Simulation summary

## Ge(100)-(2×1):H with one H per dimer atom, etch step (*Ge)2(*GeH)GeH + CF2(g) → (*Ge)(*GeH)GeH-CF2-*Ge (CF2 inserting into the Ge-Ge back bond), 1.28 nm² cell
r2SCAN+rVV10 results
remark: this method missed its lab check on barriers
E_act (adsorbed reactants → TS): 0.40 eV
saddle-point energy relative to the separated-reactant asymptote: 0.18 eV
reverse barrier: 1.70 eV
effective activation energy E_a,eff (greatest rise from any state to any later state): 0.40 eV

## H-terminated Si(100)-(2×1), one H per dimer atom, etch step (*Si)2(*SiH)SiH + H2O(g) + NH3(g) → (*Si)2(*SiH)Si(OH) + H2(g) + NH3(g) (H2O replacing H, with NH3 as the proton's relay), 1.18 nm² cell
r2SCAN+rVV10 results
remark: this method missed its lab check on barriers; the saddle may be that of another motion
E(TS) − E(adsorbed state): 0.66 eV
saddle-point energy relative to the separated reactants: -0.03 eV
backward barrier from the adsorbed product state: 0.95 eV
overall activation barrier including product desorption (maximum energy increase from any state to a subsequent one): 0.66 eV

## bare tungsten(110), reaction [C5H14NSi]* + Hf(NEtMe)4 → NEtMe* + [C5H14NSi]Hf(NEtMe)3* (Hf(NEtMe)4 = tetrakis(ethylmethylamido)hafnium) at a full inhibitor layer of (dimethylamino)trimethylsilane (bound by SiMe3(NMe2) → SiC5H14N* + ½ H2; 2.0 per nm²), 1.48 nm² cell
rev-vdW-DF2//r2SCAN+rVV10 results
remark: not checked against measurements; from a constrained structure, not a true saddle; its electronic state is in doubt
surface reaction barrier starting from the adsorbed state: 2.65 eV

## α-cristobalite SiO2(101) with 4.9 Q3 silanols (single Si-OH) per nm², reaction O-SiMe2(NMe2)* + O3 → O-SiMe2(NMeCH2-OOOH)* (oxidant's insertion; following O-H* + SiMe2(NMe2)2 → O-SiMe2(NMe2)* + HNMe2; the grafted Si is bonded to one O of the surface), 1.63 nm² cell
HSE06-D3(BJ)//r2SCAN+rVV10 results
remark: not checked against measurements; a lower path may exist; one determinant describes ozone poorly; the surface has already gained unpaired spins
barrier height referenced to the adsorbed state: 0.04 eV

## bare TiN(100) surface, reaction IMe → C5H7N2* + H* (by C-H scission, on the surface's metal atoms; IMe = 1,3-dimethylimidazol-2-ylidene), 1.16 nm² cell
RPBE//r2SCAN+rVV10 results
remark: r2SCAN+rVV10 missed its lab check on barriers
surface reaction barrier starting from the adsorbed state: 1.61 eV
ΔE‡ relative to the separated reactants: 1.39 eV

## otherwise H-terminated Si(110), reaction Cl* + H* → HCl(g) (recombinative desorption) at two bonded surface atoms (Si-Cl and Ge-H), 1.25 nm² cell
RPBE//r2SCAN+rVV10 results
remark: r2SCAN+rVV10 missed its lab check on barriers
activation energy: 2.16 eV
backward barrier from the adsorbed products: 0.10 eV
effective energy barrier including the desorption step (largest climb from any state to any later state): 2.16 eV

## amorphous TiO2 with 4.1 OH per nm², reaction O-H* + RuCpEt(CO)2 → O-Ru(C5H5)(CO)2* + C2H6 (RuCpEt(CO)2 = dicarbonyl(cyclopentadienyl)(ethyl)ruthenium), 1.46 nm² cell
HSE06-D3(BJ)//r2SCAN+rVV10 results
remark: r2SCAN+rVV10 missed its lab check on barriers; one patch of a glass that a learned potential made
surface reaction barrier starting from the adsorbed state: 1.14 eV
ΔE‡ relative to the separated reactants: -0.03 eV

## 4H-SiC(0001) with a single hydrogen atom chemisorbed on each first-layer Si atom, etch step (*C)3SiH + H(g) → (*C)2SiH2 + *C• (H• breaking the Si-C back bond, from the Si side), 0.98 nm² cell
rev-vdW-DF2//r2SCAN+rVV10 results
remark: r2SCAN+rVV10 missed its lab check on barriers; a lower path may exist; on the hexagonally stacked one of this polytype's two terraces; semilocal DFT tends to lower or remove radicals' barriers
E_act (adsorbed reactants → TS): 0.38 eV
saddle-point energy relative to the separated-reactant asymptote: 0.31 eV
reverse barrier: -0.04 eV
effective activation energy E_a,eff (greatest rise from any state to any later state): 0.42 eV

## pristine NiSi(010) in the Pnma setting, where b is the smallest lattice parameter, reaction SiMe3(NMe2) → C5H14NSi* + H* (by C-H scission; SiMe3(NMe2) = (dimethylamino)trimethylsilane), 1.13 nm² cell
optB88-vdW//r2SCAN+rVV10 results
remark: r2SCAN+rVV10 missed its lab check on barriers; the slab has a lower form
surface reaction barrier starting from the adsorbed state: 1.17 eV
ΔE‡ relative to the separated reactants: -0.16 eV

## fluorinated α-phase Al2O3(0001) with 15.3 F per square nanometre, ligand transfer F* + CCl4 → Cl* + CFCl3, which hands Cl to a top Al atom (originally bonded to 3 O and 3 F), 1.37 nm² cell
RPBE//r2SCAN+rVV10 results
remark: r2SCAN+rVV10 missed its lab check on barriers; a lower path may exist; a surface atom is also pulled from its site
E(TS) − E(adsorbed state): 2.27 eV
saddle-point energy relative to the separated reactants: 2.45 eV

## bare amorphous HfO2, reaction Hf(NMe2)4 → Hf(NMe2)3* + NMe2* (Hf(NMe2)4 = tetrakis(dimethylamido)hafnium), 1.19 nm² cell
r2SCAN+rVV10 results
remark: this method missed its lab check on barriers; one patch of a glass that a learned potential made; other bonds change too; the adsorbed molecule has a nearly broken bond
surface reaction barrier starting from the adsorbed state: 0.42 eV

## hydroxylated monoclinic ZrO2(-111), with 4.5 bridging OH per nm², reaction O-H* + SiH2(NEt2)2 → O-SiH2(NEt2)* + HNEt2 (first ligand exchange), 1.33 nm² cell
r2SCAN+rVV10 results
remark: this method missed its lab check on barriers; a higher saddle may lie on the way
barrier height referenced to the adsorbed state: 0.38 eV
ΔE_TS with reactants at infinite separation as reference: -1.49 eV
effective energy barrier including the desorption step (largest climb from any state to any later state): 1.31 eV

## hydroxylated bixbyite Y2O3(111) surface with a bridging OH density of 3.1 nm⁻², reaction OH* + EtSH → SEt* + H2O (surface group's replacement), 1.94 nm² cell
RPBE//r2SCAN+rVV10 results
remark: not checked against measurements; the product isn't quite the equation's; the saddle may be that of another motion
barrier height referenced to the adsorbed state: 0.22 eV
ΔE_TS with reactants at infinite separation as reference: 0.15 eV
backward barrier from the adsorbed products: 0.10 eV
effective energy barrier including the desorption step (largest climb from any state to any later state): 0.22 eV

## a-Si3N4 with 4.3 NH2/nm² and 4.3 NH/nm², reaction Mo(PhEt)2 → Mo(PhEt)* + PhEt (Mo(PhEt)2 = bis(ethylbenzene)molybdenum), 1.16 nm² cell
r2SCAN+rVV10 results
remark: this method missed its lab check on barriers; a lower path may exist; crowded by its periodic images; from a constrained structure, not a true saddle; its edge-sharing tetrahedra may be unusually reactive; one patch of a glass that a learned potential made; the slab has a lower form
surface reaction barrier starting from the adsorbed state: 1.82 eV

## amorphous Ta2O5 with 4.7 OH per nm², reaction O-H* + Ru(EtCp)2 → O-Ru(EtCp)* + EtCpH (Ru(EtCp)2 = bis(ethylcyclopentadienyl)ruthenium) at a full inhibitor layer of (dimethylamino)trimethylsilane (bound by SiMe3(NMe2) + H* → SiC3H9* + C2H7N; 3.9 per nm²), 1.27 nm² cell
HSE06-D3(BJ)//r2SCAN+rVV10 results
remark: not checked against measurements; crowded by its periodic images; from a constrained structure, not a true saddle; one patch of a glass that a learned potential made; the slab has a lower form
surface reaction barrier starting from the adsorbed state: 7.17 eV

## Mo(110) with 3.6 O per nm² on its terrace, etch step *MoO + *O → MoO2(g) (the Mo is an adatom, and takes O from the terrace), 1.12 nm² cell
r2SCAN+rVV10 results
remark: not checked against measurements
activation energy: 0.33 eV
backward barrier from the adsorbed product state: 0.49 eV

## amorphous WO3 with 4.1 OH per nm² (a model of tungsten's native oxide), reaction Ru(C6H6)(chd) → Ru(C6H6)* + chd (Ru(C6H6)(chd) = (benzene)(1,3-cyclohexadiene)ruthenium), 1.46 nm² cell
HSE06-D3(BJ)//r2SCAN+rVV10 results
remark: r2SCAN+rVV10 missed its lab check on barriers; a lower path may exist; from a constrained structure, not a true saddle; its electronic state is in doubt; may be too low, as electrons probably enter the slab's coarsely sampled conduction band; one patch of a glass that a learned potential made
surface reaction barrier starting from the adsorbed state: 1.56 eV
ΔE‡ relative to the separated reactants: 0.64 eV

## amorphous AlN, reaction Al-N + NH3 → Al-NH2 + H-N of one molecule with one Al-N bond, at the bond with the lowest transition state found
r2SCAN+rVV10 results
remark: barely checked against measurements; a learned potential made the glass; probably about 0.2 eV too low, to judge by coupled cluster on molecules; the search is unsure in glasses with a metal; the molecule may have easier ways to react; the attacked bond doesn't fully break; includes the molecule's move from another atom, where it may react more easily
energy barrier relative to the most stable pre-reaction complex at the bond: 0.11 eV

## otherwise clean GaAs(110), reaction H2(g) + CH3* → H* + CH4(g) (exchange with a surface group; the molecule's H atom bonds to the surface group's C atom, and the rest of the molecule stays on the surface) at a surface Ga atom, a neighbouring As bears H, 1.35 nm² cell
rev-vdW-DF2//r2SCAN+rVV10 results
remark: not checked against measurements
barrier height referenced to the adsorbed state: 1.37 eV
ΔE_TS with reactants at infinite separation as reference: 1.31 eV
backward barrier from the adsorbed products: 1.50 eV
effective energy barrier including the desorption step (largest climb from any state to any later state): 1.37 eV

## clean Ge(001)-(2×1) apart from the reaction site, reaction Cl* + H* → HCl(g) (recombinative desorption) at the two atoms of one dimer (Ge-Cl and Sn-H), 2.56 nm² cell
rev-vdW-DF2//r2SCAN+rVV10 results
remark: r2SCAN+rVV10 missed its lab check on barriers
activation energy: 1.23 eV
backward barrier from the adsorbed products: 0.24 eV
effective energy barrier including the desorption step (largest climb from any state to any later state): 1.23 eV

## InF3(01-12) surface, ligand transfer F* + BCl3 → Cl* + BFCl2, which hands Cl to a top In atom (originally bonded to 6 F; already with 1 Cl in place of as many F), 1.17 nm² cell
RPBE//r2SCAN+rVV10 results
remark: r2SCAN+rVV10 missed its lab check on barriers
E(TS) − E(adsorbed state): 1.26 eV
saddle-point energy relative to the separated reactants: 1.05 eV
backward barrier from the adsorbed product state: 1.93 eV
overall activation barrier including product desorption (maximum energy increase from any state to a subsequent one): 1.26 eV

## O-covered Ru(0001) (8.9 O atoms per nm² on the terrace), etch step *RuO + *O → RuO2(g) (the Ru is an adatom, and takes O from the terrace), 1.01 nm² cell
RPBE//r2SCAN+rVV10 results
remark: not checked against measurements
activation energy: 0.48 eV
backward barrier from the adsorbed product state: 0.77 eV

## F-covered Ir(111) (3.9 F atoms per nm² on the terrace), etch step *IrF3 + *F → IrF4(g) (the Ir is an adatom, and takes F from the terrace), 1.02 nm² cell
RPBE//r2SCAN+rVV10 results
remark: not checked against measurements; a higher saddle may lie on the way; a structure isn't fully relaxed
activation energy: 0.85 eV
backward barrier from the adsorbed product state: 0.22 eV